Calculated properties

We ran HSE06 on r²SCAN+rVV10 geometries on a 6-layer MoS$_{2}$ with stacking sequence AbA-BcB-AbA-BcB-CaC-AbA (bottom-up stacking notation, uppercase anions) (remark: not checked against measurements) and found that its contribution of layer 6 from the bottom to the valence band maximum is 12 %, its conduction band edge at K with respect to the vacuum level above the slab is -4.372 eV, its wavefunction weight on layer 1 from the bottom at the conduction band edge E$_{c}$ is 0.00 %, its wavefunction weight on layer 2 from the bottom at the conduction band edge E$_{c}$ is 0.00 %, its wavefunction weight on layer 3 from the bottom at the conduction band edge E$_{c}$ is 100 % and its wavefunction weight on layer 4 from the bottom at the conduction band edge E$_{c}$ is 0.00 %.